Calculated properties

Calculations on intermetallic MgTiTa (space group P4/nmm) with r2SCAN meta-GGA yield a real part of the dielectric function at 633 nm of -12 and an absorptive part ε$_2$ of the complex permittivity for 633 nm light of 18.

Calculations on Ba3Ag9Al2 (space group Immm) with r2SCAN meta-GGA yield a real part of the dielectric function at 633 nm of -8.2 and an absorptive part ε$_2$ of the complex permittivity for 633 nm light of 12.

Calculations on intermetallic Sr$_2$Pt$_3$ZnAl$_4$ (space group P-4m2) with r2SCAN meta-GGA yield a real part of the dielectric function at 633 nm of -11 and an absorptive part ε$_2$ of the complex permittivity for 633 nm light of 15.

With r2SCAN+rVV10, we obtain for La4Ni3Sb8 (space group P-4m2) a real part of the dielectric function at 633 nm of 0.08 and an absorptive part ε$_2$ of the complex permittivity for 633 nm light of 9.0.